r²SCAN+rVV10//rev-vdW-DF2 gives the reaction AlF* → Al* + F* on Al/Ni-terminated NiAl(110) (remark: the same calculation in rev-vdW-DF2 missed its lab check) an activation energy (Ea) relative to the adsorbed reactant state of 1.63 eV and a transition-state energy relative to the gas-phase reactant of -1.09 eV.

RPBE//rev-vdW-DF2 gives HI_ads → H_ads + I_ads on the (0001) surface of ruthenium (remark: the path may rise further; only an estimate, as no saddle converged) an activation energy (Ea) relative to the adsorbed reactant state of 0.02 eV and a transition-state energy relative to the gas-phase reactant of -0.16 eV.

rev-vdW-DF2 gives Ir(C2H4)2* decomposition to Ir(C2H4)* + C2H4* on an Si-terminated IrSi(011) slab with axes labelled so that b < a < c (remark: this method missed its lab check; only an estimate, as no saddle converged) an activation energy (Ea) relative to the adsorbed reactant state of 1.27 eV.

r²SCAN+rVV10//rev-vdW-DF2 predicts that the decomposition of chemisorbed or physisorbed CH3CH(CH3)NCHCNCH(CH3)CH3 to surface-bound CH3CH(CH3)NCCHNC(CH3)CH3 and H on Co/Si-terminated CoSi(100) (remark: the same calculation in rev-vdW-DF2 missed its lab check; the slab's lower magnetic state isn't used) has an activation energy (Ea) relative to the adsorbed reactant state of 0.88 eV.

RPBE//rev-vdW-DF2 predicts that the reaction cyclo[C(CHC)CHCHCHCH]* → CHCHCHC(CH)CHC* on Rh(111) precovered with 3.0 I per nm² (1.01 nm² cell) has an activation energy (Ea) relative to the adsorbed reactant state of 1.38 eV, a reverse activation barrier from the adsorbed product of 0.43 eV and a transition-state energy relative to that on the clean surface, both referenced to the gas phase of 0.81 eV.

optB88-vdW//rev-vdW-DF2 gives surface decomposition of WF5* to WF4* + F* on the Si termination of tetragonal-phase WSi2(112) (remark: the same calculation in rev-vdW-DF2 missed its lab check; further bonds break past the saddle) an activation energy (Ea) relative to the adsorbed reactant state of 0.06 eV.

RPBE//rev-vdW-DF2 gives SiCl3OCH3(ads) → SiCl2OCH3(ads) + Cl(ads) on Si-terminated NbSi2(10-12) (remark: DFT didn't follow the whole path; the reactant is unbound in this method, so this means little) an activation energy (Ea) relative to the adsorbed reactant state of 0.89 eV.

optB88-vdW//rev-vdW-DF2 gives SiH3Cl(ads) → SiH2Cl(ads) + H(ads) on MoSi2(112) (tetragonal, Si termination, O precoverage 12.1 nm⁻²) (1.24 nm² cell) (remark: the same calculation in rev-vdW-DF2 missed its lab check on clean surfaces' barriers; the surface itself rearranges; the layer has a lower arrangement that the search missed; may include a further rebuilding of the surface) an activation energy (Ea) relative to the adsorbed reactant state of 1.40 eV and a transition-state energy relative to the separately adsorbed products of 1.46 eV.

r²SCAN+rVV10//rev-vdW-DF2 gives RhCl(PF3)2* -> Rh(PF3)2* + Cl* on RhSi(011) with the MnP structure, Si-terminated, in the b < a < c setting (remark: the same calculation in rev-vdW-DF2 missed its lab check; the barrier may be too low, as DFT didn't follow the whole path; it probably has a faster way to split) an activation energy (Ea) relative to the adsorbed reactant state of 0.68 eV and a transition-state energy relative to the gas-phase reactant of -3.44 eV.

RPBE//rev-vdW-DF2 gives Al(N(CH3)2)I2(ad) dissociation to AlI2(ad) + N(CH3)2(ad) over Al3Ti(110) (Al termination) an activation energy (Ea) relative to the adsorbed reactant state of 0.75 eV and a transition-state energy relative to the gas-phase reactant of -0.61 eV.

RPBE//rev-vdW-DF2 gives CCHCO(a) → CHC(a) + CO(a) on the molybdenum (110) surface an activation energy (Ea) relative to the adsorbed reactant state of 0.65 eV.

optB88-vdW//rev-vdW-DF2 gives the elementary step Co(PF3)2* → Co(PF3)* + PF3* on CoAl(110) with mixed Al/Co termination (remark: the same calculation in rev-vdW-DF2 missed its lab check; an earlier saddle may be higher; the saddle is mainly another motion than the bond's breaking) an activation energy (Ea) relative to the adsorbed reactant state of 0.28 eV.

rev-vdW-DF2 predicts that the decomposition CH2CHC* → CHCHC* + H* over Si-terminated PtSi(011), indexed with b < a < c (remark: this method missed its lab check) has an activation energy (Ea) relative to the adsorbed reactant state of 1.49 eV.

rev-vdW-DF2 predicts that MoO(NH2)Cl2* → MoO(NH)Cl2* + H* on the Mo/N-terminated β-Mo2N(001) surface (remark: this method missed its lab check) has an activation energy (Ea) relative to the adsorbed reactant state of 1.38 eV.

RPBE//rev-vdW-DF2 gives HN(CH3)2* -> CH3NHCH2* + H* on δ-Ni2Si(100) with Ni termination, in the b < a < c setting an activation energy (Ea) relative to the adsorbed reactant state of 1.15 eV and a transition-state energy relative to the gas-phase reactant of 0.39 eV.

r²SCAN+rVV10//rev-vdW-DF2 predicts that the loss of one H atom from adsorbed CH3N(CH3)CH2CN(CH3)CH3 to the Co(0001) surface, leaving CH3N(CH2)CH2CN(CH3)CH3* and H* (remark: the same calculation in rev-vdW-DF2 missed its lab check) has an activation energy (Ea) relative to the adsorbed reactant state of 0.87 eV.